crystal & space group & system & functional & remark & result \\
\hline
CuLaSO & R3m, no. 160 & - & GGA-PBEsol & - & median optical transition energy 5.231 eV; LaCuO$_2$–LaCuS$_2$ mixing energy (R-3m endmembers as reference) 31.90 meV atom⁻¹ \\
Zn$_2$CdMgO$_4$ & I-4, no. 82 & As on the O site ($\mathrm{As_{O}}$), 1 in 16 & HSE & doubtful & calculated largest gap near E$_F$ 0.452 eV; total magnetization of the cell 1 Bohr magnetons; maximum local spin moment 0.353 Bohr magnetons \\
CsLiPbSe2 & - & (001) film, about 10 Å thick (on the ordered crystal's own axes), with K for the outermost Cs & GGA-PBEsol & - & calculated smallest valence-to-conduction band gap at the same k-point 1.670 eV \\
CoRu$_{10}$Mo & R-3, no. 148 & Ir on the Co site ($\mathrm{Ir_{Co}}$), 1 in 4 & r²SCAN & - & ΔE$_{sub}$ -0.83 eV \\
MgLa2NbO6 & R-3 & N substituting for O, 1 in 18 & r²SCAN & - & length of lattice vector a 5.750 angstrom; unit-cell edge length c 13.53 angstrom; average nearest-neighbor distance at the 2-coordinate dopant site 2.005 angstrom; atomic volume change ΔΩ/Ω$_0$ 1.092 % \\
SnRuVTi & F-43m, no. 216 & - & GGA-PBEsol & - & elastic modulus C$_{12}$ 137.6 GPa; elastic modulus C$_{44}$ 103.8 GPa; maximum local spin moment 2.266 Bohr magnetons; Poisson's ratio from the Hill-averaged bulk and shear moduli 0.295; polycrystalline longitudinal sound velocity 5.881 km s⁻¹; S-wave velocity of the polycrystalline material 3.170 km s⁻¹ \\
Zn$_2$Cd$_4$STe$_5$ & P1, no. 1 & Ga on the Zn site ($\mathrm{Ga_{Zn}}$) (site 1 of 2), 1 in 6 & HSE & - & calculated largest gap near E$_F$ 1.095 eV; calculated E$_{LUMO}$ − E$_{HOMO}$ 0.000 eV \\
V$_3$P & Pm-3n, no. 223 & Se on the P site ($\mathrm{Se_{P}}$), 1 in 8 & LDA & - & DOS near E$_F$ (about ±0.4 eV) 0.715 states/eV per atom \\
Al$_4$NPAs$_2$ & Pmm2, no. 25 & - & WC & doubtful: it includes the strain energy of another functional's geometry & formation energy -0.55 eV/atom \\
TaRuPt2 & P4/mmm & - & r²SCAN & - & DOS near E$_F$ (about ±0.4 eV) 0.510 states/eV per atom \\
Ge$_2$SeTe & R3m, no. 160 & nanosheet, 3 layers & MGGAC & doubtful & work function 3.57 eV \\
RuNb$_2$ & I4/mmm, no. 139 & - & LDA & - & DOS near E$_F$ (about ±0.2 eV) 0.975 states/eV per atom; average Fermi velocity 3.966 10⁵ m/s \\
Ca2Nb4Ir3Pt & Amm2 & - & BEEF-vdW & - & DOS near E$_F$ (about ±0.4 eV) 0.633 states/eV per atom \\
Li$_2$Ba$_2$SbBi & P-6m2, no. 187 & Zn on the Li site ($\mathrm{Zn_{Li}}$) (next to 3 Bi), 1 in 8 & PBEsol+U & - & calculated E$_{LUMO}$ − E$_{HOMO}$ 0.000 eV \\
AlInPSb & Cc, no. 9 & (010) surface, 17.0 Å film & r²SCAN & - & E$_{surf}$ 0.65 J/m^2 \\
AlGa$_2$LaMg & I-4m2, no. 119 & (100) surface, 4.3 Å film & r²SCAN & - & DOS near E$_F$ (about ±0.2 eV) 0.598 states/eV per atom \\
Ir$_7$Ti$_4$Si$_6$ & Im-3m, no. 229 & Ta on the Ti site ($\mathrm{Ta_{Ti}}$), 1 in 8 & optPBE-vdW & - & DOS near E$_F$ (about ±0.4 eV) 0.796 states/eV per atom \\
Cd$_3$STe$_2$ & P3m1, no. 156 & - & HISS & - & calculated smallest valence-to-conduction band gap at the same k-point 1.312 eV \\
In$_3$Hf$_5$ & Cmmm, no. 65 & neutral In-site vacancy ($\mathrm{V_{In}}$) (next to 10 Hf and 2 In), 32-atom cell, Hf-rich & r2SCAN+D3(BJ) & - & formation energy E$_f$ 2.80 eV \\
Ag2CdSiSeTe3 & Cm & neutral Si vacancy, 32-atom cell & r²SCAN & - & calculated largest gap near E$_F$ 0.574 eV; calculated E$_{LUMO}$ − E$_{HOMO}$ 0.000 eV \\
CdMg$_2$S$_2$Se & Cmc2$_1$, no. 36 & (010) surface, 10.7 Å film & SCAN & - & E$_{vac}$ − E$_{VBM}$ 6.42 eV \\
AlGa$_3$N$_3$P & P3m1, no. 156 & neutral Al-on-Ga antisite ($\mathrm{Al_{Ga}}$) (site 2 of 6), 48-atom cell & HSE & - & DOS near E$_F$ (about ±0.4 eV) 0.030 states/eV per atom \\
Ba2TiSnO6 & Fm-3m & - & GW (G0W0 from r2SCAN) & - & calculated largest gap near E$_F$ 4.884 eV; calculated E$_{LUMO}$ − E$_{HOMO}$ 4.884 eV \\
GaInSe$_2$ & Pmma, no. 51 & nanosheet, 2 layers & r2SCAN+D3(BJ) & - & hole conductivity effective mass (directional harmonic mean) 2.679 m_e \\
TiCr$_2$O$_4$ & Fddd, no. 70 & neutral native O interstitial ($\mathrm{O_{i}}$), 28-atom cell & LDA & - & total magnetization of the cell 0.000 Bohr magnetons; maximum local spin moment 3.652 Bohr magnetons \\
Bi$_4$Sc$_5$Se & - & slab model of the (001) surface, about 15 Å thick (on the ordered crystal's own axes), with Sb for the outermost Bi & BLYP & - & DOS near E$_F$ (about ±0.2 eV) 0.280 states/eV per atom \\
RhNiP & P4/nmm & (100) surface, 8.7 Å film & HSE & doubtful: it includes the strain energy of another functional's geometry & E$_{surf}$ 1.94 J/m^2 \\
Ta$_3$B$_4$ & Immm, no. 71 & - & rev-vdW-DF2 & - & DOS near E$_F$ (about ±0.4 eV) 0.275 states/eV per atom \\
TaHfSi & P4/nmm, no. 129 & (100) surface, 7.6 Å film & r2SCAN+SOC & - & DOS near E$_F$ (about ±0.2 eV) 0.986 states/eV per atom \\
EuH$_2$ & Pnma, no. 62 & (001) surface, 3.5 Å film & r²SCAN & - & E$_{vac}$ − E$_{CBM}$ 2.09 eV \\
Bi2Si3O9 & P63/m & - & r²SCAN & doubtful: it includes the strain energy of another functional's geometry & formation energy -2.48 eV/atom \\
BaRh2GeP & I4mm & (100) surface, 8.0 Å film & GGA-PBEsol & - & E$_{surf}$ 1.29 J/m^2 \\